Simulation summary

According to r2SCAN with HSE06 band edges, antisite Mg on the Ge sublattice (MgGe) in Mg2GeO4 (space group Pnma, No. 62) (remark: further charges may be stable) has a transition level above valence band (-1/-2) of 3.21 eV and a transition level below conduction band (-1/-2) of 2.26 eV.

At the r2SCAN+rVV10 with HSE06 band edges level, Tb substituting for Ag in AgCuZnSnTe4 (space group I-4) (remark: further charges may be stable; 4f levels left out) shows a transition level above valence band (+2/0) of 0.22 eV and a transition level below conduction band (+2/0) of 0.22 eV.

At the DD-RSH-CAM level, interstitial H in Hf2N2S (space group P-3m1) shows a transition level above valence band (+1/-1) of 1.37 eV and a transition level below conduction band (+1/-1) of 0.52 eV.

According to DD-RSH-CAM, B on the Ta site (BTa) in B-Ta2O5 (space group C2/c, No. 15) has a transition level above valence band (+4/+3) of 1.08 eV and a transition level below conduction band (+4/+3) of 4.62 eV.

According to HSE06, Sn on Sb's site in DyPtSb (space group F-43m) (remark: 4f levels left out) has a transition level above valence band (0/-1) of 0.01 eV and a transition level below conduction band (0/-1) of 0.76 eV.

At the r2SCAN with HSE06 band edges level, Si on the Ga site (SiGa) in α-Ga2O3 (remark: further charges may be stable) shows a transition level above valence band (+1/0) of 4.60 eV and a transition level below conduction band (+1/0) of 0.02 eV. When Ga2O3 (β, C2/m) is measured, the defect level below the conduction band is 28.5 meV (single crystal, for Si, donor, donor density 1.43e17 cm-3, CZ bulk, temperature-dependent Hall effect) and the defect level below the conduction band is 31 meV (single crystal, for Si, donor, Si concentration 1.4e17 cm-3, temperature-dependent Hall effect).

According to r2SCAN+rVV10 with HSE06 band edges, interstitial H (H(i)) in spinel Er2MgSe4 (remark: 4f levels left out) has a transition level above valence band (+1/-1) of 1.37 eV and a transition level below conduction band (+1/-1) of 0.81 eV.

At the HSE06 level, O on Cl's site in NbSeCl3 (space group P2/c) (site 4g at 0.25 0.05 0.8) shows a transition level above valence band (+1/0) of 0.13 eV, a transition level below conduction band (+1/0) of 1.68 eV, a transition level above valence band (0/-1) of 1.12 eV and a transition level below conduction band (0/-1) of 0.69 eV.

According to HSE06, Al on the Mg site (AlMg) in CuMg2InS4 (space group I-42m, No. 121) (remark: further charges may be stable) has a transition level above valence band (+1/0) of 2.35 eV and a transition level below conduction band (+1/0) of 0.05 eV.

According to r2SCAN with HSE06 band edges, O vacancy in LiPrO2 (space group P21/c) (site 4e at 0.07 0.63 0.8) (remark: 4f levels left out) has a transition level above valence band (+2/+1) of 2.84 eV, a transition level below conduction band (+2/+1) of 2.12 eV, a transition level above valence band (+1/0) of 3.81 eV, a transition level below conduction band (+1/0) of 1.15 eV, a transition level above valence band (0/-1) of 4.61 eV and a transition level below conduction band (0/-1) of 0.34 eV.

At the DD-RSH-CAM level, the Cu self-interstitial (Cu(i)) in Cu3PSe3S (space group Cm, No. 8) shows a transition level above valence band (+1/0) of 1.27 eV and a transition level below conduction band (+1/0) of 0.03 eV.

At the HSE06 level, Nb on the Te site (NbTe) in Te2SO7 (space group Pmn21, No. 31) (remark: further charges may be stable) shows a transition level above valence band (+1/0) of 3.07 eV, a transition level below conduction band (+1/0) of 1.89 eV, a transition level above valence band (0/-1) of 3.32 eV, a transition level below conduction band (0/-1) of 1.63 eV, a transition level above valence band (-1/-3) of 3.51 eV and a transition level below conduction band (-1/-3) of 1.45 eV.

According to DD-RSH-CAM, an O vacancy (VO) in Te2O5 (space group P21, No. 4) (site 2a at 0.17 0.58 0.79) (remark: further charges may be stable) has a transition level above valence band (+2/0) of 1.98 eV, a transition level below conduction band (+2/0) of 2.30 eV, a transition level above valence band (0/-1) of 2.88 eV, a transition level below conduction band (0/-1) of 1.39 eV, a transition level above valence band (-1/-2) of 3.97 eV and a transition level below conduction band (-1/-2) of 0.30 eV.

At the r2SCAN with HSE06 band edges level, N on the S site (NS) in Cu2CdGeSe2S2 (space group Fmm2, No. 42) shows a transition level above valence band (0/-1) of 0.05 eV and a transition level below conduction band (0/-1) of 1.17 eV.

At the DD-RSH-CAM level, Mo on the vanadium site (Mo(V)) in GaVO4 (space group Cmcm, No. 63) (remark: further charges may be stable) shows a transition level above valence band (+1/0) of 4.55 eV and a transition level below conduction band (+1/0) of 1.77 eV.

At the HSE06 level, a N vacancy (VN) in Ba3Sr3Sb2N2 (space group P63/mmc, No. 194) (remark: further charges may be stable) shows a transition level above valence band (+3/+2) of 0.01 eV, a transition level below conduction band (+3/+2) of 1.34 eV, a transition level above valence band (+2/+1) of 1.00 eV and a transition level below conduction band (+2/+1) of 0.34 eV.

According to HSE06, C on O's site in Zn2AlO2N (space group Cmc21) (remark: further charges may be stable) has a transition level above valence band (-1/-2) of 3.07 eV and a transition level below conduction band (-1/-2) of 0.24 eV.

At the HSE06 level, Ta on Al's site in AlTaO4 (space group I41md) shows a transition level above valence band (-1/-2) of 4.08 eV and a transition level below conduction band (-1/-2) of 0.20 eV.

According to PBE0, Hf vacancy in HfSiO4 (space group I41/amd) (remark: the host may rearrange around v_Hf(+1)) has a transition level above valence band (+1/0) of 1.35 eV.

According to HSE06, F on O's site in zircon-type YAsO4 (space group I41/amd) has a transition level above valence band (+1/-1) of 3.67 eV and a transition level below conduction band (+1/-1) of 2.44 eV.

At the HSE06 level, antisite P on the Ga sublattice (PGa) in chalcopyrite Ga2AsP (space group I-42d, No. 122) shows a transition level above valence band (+2/+1) of 0.90 eV, a transition level below conduction band (+2/+1) of 1.15 eV, a transition level above valence band (+1/0) of 1.02 eV, a transition level below conduction band (+1/0) of 1.03 eV, a transition level above valence band (0/-1) of 1.78 eV and a transition level below conduction band (0/-1) of 0.27 eV.

At the r2SCAN level, Mg on B's site next to a vacancy of B in BN (space group F-43m) (remark: Mg_B–v_B(-4) may not be converged; Mg_B–v_B can rearrange into a lower defect) shows a transition level above valence band (-3/-4) of 4.48 eV.

At the r2SCAN with HSE06 band edges level, Li on the Zn site (LiZn) in Zn2SiO4-II (remark: further charges may be stable) shows a transition level above valence band (0/-1) of 1.40 eV and a transition level below conduction band (0/-1) of 3.34 eV.

At the DD-RSH-CAM level, Li on the Mg site (LiMg) in MgHgCd2Se4 (space group I-42m, No. 121) shows a transition level above valence band (+1/-1) of 0.76 eV and a transition level below conduction band (+1/-1) of 1.35 eV.